Computed values

formula, system, theory, remark, electric quadrupole coupling constant C_Q of the O-17 nucleus [MHz], electric field gradient asymmetry parameter
"InGaZnO4 (amorphous, quench rate = 3 K/ps)", "O atom (bonded to 2 In and 1 Zn; 2.64 Å from the defect) at interstitial H (charge -1; as H on metal; nearest metals Ga at 1.6 Å, Zn at 2.0 Å, Ga at 2.7 Å, Ga at 2.8 Å and Zn at 3.0 Å)", r2SCAN, such values missed their lab check; a learned potential made the glass; usually not the lowest form at this charge, 4.38, 0.59
amorphous indium-gallium oxide (1:2 In:Ga), "O atom (bonded to 2 In and 2 Ga at 2.05 to 2.17 Å), quenched, defect-free, sample ID 1", r2SCAN, such values missed their lab check; a learned potential made the glass, -2.39, 0.70